Simulation summary

## ZrTiCu2 in No. 123
EAM (force field) results
remark: without LO-TO splitting
highest zone-center phonon: 251 cm⁻¹

## Fe3PtNi2 in No. 65
SevenNet-0 (machine-learned potential) results
remark: without LO-TO splitting
highest zone-center phonon: 234 cm⁻¹

## W4Ag in I4/mmm
MACE-MPA-0 (machine-learned potential) results
remark: without LO-TO splitting
highest zone-center phonon: 159 cm⁻¹

## Na4SbVAs4 in No. 23
PET-MAD-S 1.6 (machine-learned potential) results
remark: without LO-TO splitting
highest zone-center phonon: 340 cm⁻¹

## CdSiNSb in No. 156
SevenNet-0 (machine-learned potential) results
remark: without LO-TO splitting
highest zone-center phonon: 787 cm⁻¹

## Sc2BiO4Br in No. 123
MACE-MPA-0 (machine-learned potential) results
remark: without LO-TO splitting
highest zone-center phonon: 475 cm⁻¹

## Hf2Zr2CN3 in P-3m1
MACE-MPA-0 (machine-learned potential) results
remark: without LO-TO splitting
highest zone-center phonon: 614 cm⁻¹

## NbRu2Al in No. 123
PET-MAD-S 1.6 (machine-learned potential) results
remark: without LO-TO splitting
highest zone-center phonon: 370 cm⁻¹

## TiTaWMo in No. 35
SevenNet-l3i5 (machine-learned potential) results
remark: without LO-TO splitting
highest zone-center phonon: 230 cm⁻¹

## CsErSe4 in No. 125
MACE-MPA-0 (machine-learned potential) results
remark: not the ground state; without LO-TO splitting
highest zone-center phonon: 228 cm⁻¹

## CoAgAl2 in No. 123
MACE-MPA-0 (machine-learned potential) results
remark: without LO-TO splitting
highest zone-center phonon: 344 cm⁻¹

## CoNiCu in No. 44
PET-OMat-S (machine-learned potential) results
remark: without LO-TO splitting
highest zone-center phonon: 257 cm⁻¹